MgZnO₂ (space group Pmc2₁, No. 26) by rigid-ion Morse (force field) → volume per atom 11.8 Å³ per atom